We ran r2SCAN+rVV10 on C5H6AgClN4O6 (P-1) and found that its average Bader volume per Ag atom is 21.1 Å^3, its average Bader volume per C atom is 7.9 Å^3, its average Bader volume per O atom is 16.4 Å^3, its average Bader volume per N atom is 12.5 Å^3, its average Bader volume per H atom is 3.6 Å^3 and its average Bader volume per Cl atom is 5.4 Å^3.
We ran r2SCAN on cubic Mg<sub>17</sub>Ga<sub>12</sub> (I-43m) and found that its average Bader volume per Mg atom is 8.5 Å^3 and its average Bader volume per Ga atom is 34.5 Å^3.
When orthorhombic SrCaSn<sub>2</sub>O<sub>6</sub> (Pmn2<sub>1</sub>) is calculated with r2SCAN, the average Bader volume per Sr atom is 15.5 Å^3, the average Bader volume per Ca atom is 11.9 Å^3, the average Bader volume per Sn atom is 9.7 Å^3 and the average Bader volume per O atom is 13.6 Å^3.
We ran r2SCAN on trigonal Mg<sub>2</sub>CdAs<sub>2</sub> (P3m1) and found that its average Bader volume per Mg atom is 6.8 Å^3, its average Bader volume per Cd atom is 21.9 Å^3 and its average Bader volume per As atom is 36.5 Å^3.